Simulation summary

Within PBE0-D3(BJ)//ωB97X-D3(BJ), the gas-phase ion-pair formation e⁻ + BBr3(SMe2) → BBr3⁻ + Me2S⁺ + e⁻ (remark: not checked against measurements) is found to have a thermochemical threshold at 0 K of 8.40 eV.
Within CCSD(T)//ωB97X-D3(BJ), the electron-induced dipolar dissociation of gaseous RhOF2 into F⁻ and RhOF⁺ (remark: not checked against measurements; some of this molecule's thresholds have a large triples correction) is found to have a thermochemical threshold at 0 K of 10.24 eV.
the H-loss channel forming TaCl3⁻ in DEA to gaseous TaHCl3 was studied in B2GP-PLYP-D3(BJ)//ωB97X-D3(BJ) (remark: not checked against measurements; a ground state's spin is unsure), where its thermochemical threshold at 0 K equals 1.54 eV.
Within PBE0-D3(BJ)//ωB97X-D3(BJ), the electron-induced dipolar dissociation of gaseous GeCl2Br into Cl⁻ and GeClBr⁺ (remark: not checked against measurements) is found to have a thermochemical threshold at 0 K of 8.33 eV.